Simulation summary

compound  space group  case  theory  result
hexagonal VS (vanadium monosulfide)  P-6m2  -  DFT (PBEsol)  bulk modulus B 187 GPa
rhombohedral yttrium indium copper oxide YInCu2O4  R-3m  2 + 2 superlattice  DFT (r2SCAN)  E_f -1.98 eV atom⁻¹